| formula | symmetry | case | functional | remark | result |
|---|---|---|---|---|---|
| IrBa(11-20) surface | P63/mmc | film 10.9 angstroms in thickness | HSE12s | doubtful: it includes the strain energy of another functional's geometry | surface formation energy 0.6 J/m2 |
| CeOs2Si2 | I4/mmm | - | BEEF-vdW | - | E_form -0.7 eV per atom |
| In3Au2 | P63/mmc | - | GGA-PBEsol | - | E_form -0.2 eV per atom |
| GaNi7As2(100) surface | I4/mmm | film 7.2 angstroms in thickness | r2SCAN meta-GGA | - | mean distance to the closest neighbouring atom 2.321 Å; minimum interatomic distance 2.281 Å |
| Pd7Pt2 | P-62m | neutral Pt antisite on the Pd site (11-fold site), 27-atom supercell | GGA-PBEsol | - | average DOS within approximately ±0.4 eV of the Fermi level 1.697 states/eV per atom |
| 1T-NbS2 | P-3m1 | C substituting for S, 5.56% C | r²SCAN+rVV10 | - | average DOS within approximately ±0.4 eV of the Fermi level 0.472 states/eV per atom |
| PdPt3Ca2Ge4 | C222 | Bi-on-Ge substitution (site 2 of 3), 1/12 substitution | rev-vdW-DF2 | doubtful: it includes the strain energy of another functional's geometry | substitution energy E_sub 1.2 eV |
| Ni2Cu4SnSb7 | Pm | - | PET-OMat-S (machine-learned potential) | doubtful: the cell and its end members may not have kept one structure | formation energy referenced to the R-3m phases of NiCu2Sn4 and NiCu2Sb4 27.79 meV/atom |
| In2Sc3Mg(10-10) surface | P-3m1 | film 12.9 angstroms in thickness | HISS | doubtful: it includes the strain energy of another functional's geometry | surface formation energy 1.3 J/m2 |
| Ge3SiC | Cm | - | MACE-MPA-0 (machine-learned potential) | - | volume 17 Å³/atom |
| Sn3Ti2SSe9 | P1 | neutral S antisite on the Se site (site 8 of 9), relative to the pure elements, supercell of 30 atoms | DFT-LDA | doubtful: it includes the strain energy of another functional's geometry | ΔE_f -0.3 eV |
| Bi2OS2 | Cmc21 | - | HSE06 hybrid DFT | - | median photon energy hν for optical transitions 4.482 eV |
| CdCaCs2I6 | - | (10-10) thin film, ≈7 Å thick, I → Cl substitution at the outermost I sites | GGA-PBEsol | - | mean distance to the closest neighbouring atom 3.010 Å; thickness between the outermost atoms 3.838 Å; shortest interatomic distance between a substituted site and the remainder of the film 2.590 Å |
| RbMnCl3 | P4/mbm | - | PET-OMat-S (machine-learned potential) | not the ground state | volume 26 Å³/atom |
| Cd3S2Te | Cm | Zn substituting for Cd (next to 3 S and 1 Te), 1 in 15 | HSE06 hybrid DFT | - | calculated largest energy gap near the Fermi level 1.415 eV; calculated energy separation between the highest filled and lowest empty states 1.415 eV |
| NiPd3Si4 | Pm | neutral vacant Pd site (site 2 of 3), 32-atom supercell | r2SCAN meta-GGA | - | average outward displacement of the defect's nearest neighbors -0.071 Å; maximum atomic displacement in the host lattice 0.178 Å |
| ScYGe4 | P2/c | - | HISS | - | average DOS within approximately ±0.4 eV of the Fermi level 0.309 states/eV per atom |
| Al8Nb3(100) surface | C2/m | film 4.6 angstroms in thickness | GGA-PBEsol | - | calculated band gap E_g 0.0 eV |
| Ti3Pt | Pm-3n | Cd substituting for Ti, 16.7% Cd | TASK | - | average DOS within approximately ±0.4 eV of the Fermi level 0.928 states/eV per atom |
| Bi2NiAu | P-3m1 | neutral Bi antisite on the Ni site, relative to the pure elements, supercell of 36 atoms | DFT-LDA | doubtful: it includes the strain energy of another functional's geometry | ΔE_f 1.1 eV |
| AgSnSb | F-43m | (110) surface, 4.8 Å film | TASK | - | work function 4.3 eV |
| Al6PAs5 | C2 | - | r2SCAN meta-GGA | - | hole effective mass m_h* harmonically averaged over directions 0.283 m_0 |
| Sr3Ti2O6 | I4/mmm | (101) surface, 7.6 Å film | AM05 | - | calculated band gap E_g 0.0 eV |
| SnPb7S8 | P4/mmm | neutral vacant Pb site (site 1 of 4), 32-atom supercell | r²SCAN+rVV10 | - | calculated energy separation between the highest filled and lowest empty states 0.000 eV |